Calculated properties

At the RPBE level, Bi at the Σ9 (111)/(-1-15)[1-10] asymmetric tilt grain boundary in fcc Cu (one solute atom per 1.00 nm²) (remark: the same calculation in r2SCAN missed its lab check) shows an impurity segregation energy from substitutional solution in bulk copper, energetically most favourable site (negative if bound) of -0.87 eV.